{"formula": "wz-Al0.67Sc0.33N with a cation-site La concentration of 16.7%", "case": "cell and ions relaxed to zero stress, single Al24Sc16La8N48 SQS cell", "xc": "HSE06", "remark": "the same calculation in r2SCAN+rVV10 missed its lab check", "squared thickness-mode coupling factor k_t² [%]": 13.4}